HSE06-D3(BJ)//r²SCAN+rVV10 gives the reaction Ge-O-H* + Zr(NMe2)4 → Ge-O-Zr(NMe2)3* + HNMe2 (next cycle's ligand exchange; following O-H* + GeCl4 → O-GeCl3* + HCl and then O-GeCl3* + H2O → O-GeCl2(OH)* + HCl and then O-GeCl2(OH)* + H2O → O-GeCl(OH)2* + HCl and then O-GeCl(OH)2* + H2O → O-Ge(OH)3* + HCl; the grafted Ge is bonded to one O of the surface) on α-cristobalite SiO2(101) surface with 4.9 single silanol groups/nm² (1.63 nm² supercell) (remark: not checked against measurements) a ΔE_ads of the pre-reaction complex (negative when bound) of -1.53 eV, an E(separated products) − E(separated reactants) of -1.41 eV, a reaction energy at the best site found, after byproduct desorption and relative to the separated reactants of -1.57 eV, a ΔE (separated reactants → adsorbed products, before desorption) of -2.00 eV and a ΔE_des (gaseous product) of 0.59 eV.